Q: What does CHGNet 0.3.0 (machine-learned potential) give for CdZn2O3 (space group Cm)?
A: The atomic volume is 14 Å³ per atom.

Q: What does GGA-PBE give for MgHg<sub>2</sub>S<sub>2</sub>Se (space group No. 156)?
A: The atomic volume is 27 Å³ per atom.

Q: What does GGA-PBE give for Hf<sub>3</sub>GeO<sub>8</sub> (space group No. 10)?
A: The atomic volume is 12 Å³ per atom.

Task: estimate the PBE+U result for Li<sub>6</sub>SbFe<sub>5</sub>O<sub>12</sub> (space group No. 5).
Answer: atomic volume 11 Å³ per atom